Task: estimate the r2SCAN+rVV10 result for a C atom (in C2H6Al; bonded to 3 H and Al; one of 2 alike) of reacted AlMe3 (split into C2H6Al (on O) and CH3 (on Mo)) on Mo(110), with half a layer of O in threefold hollows (2×1) (coverage 0.89 per nm²) (remark: other products may be lower).
Answer: d_min(C–H) 1.09 angstrom, largest bonded C–H distance 1.10 angstrom, length of the C–Al bond 1.95 angstrom and height h above the top non-H atom of the adsorbate-free slab 2.6 angstrom

Task: estimate the r2SCAN+rVV10 result for a C atom (in a molecule with no bond to the surface; bonded to 2 H, N and C; one of 3 alike) of intact adsorbed NEt3 on a-SiO2 (4.1 OH/nm²) (adsorbate coverage of 0.69 per nm²) (remark: one small patch, and a learned potential made the glass; the surface is metastable, as it has a lower form; at best metastable, as a reacted form is lower).
Answer: d_min(C–H) 1.09 angstrom, largest bonded C–H distance 1.10 angstrom, length of the C–N bond 1.47 angstrom, bonded C–C distance 1.52 angstrom and height h above the top non-H atom of the adsorbate-free slab 2.4 angstrom